Calculated properties

monoclinic Mo₂ReSnS₈ (Pm) by r2SCAN (remark: doubtful: it includes the strain energy of another functional's geometry) => energy difference ΔE with respect to the Pmm2 arrangement having 57% dissimilar-atom pairs -7.438 meV/atom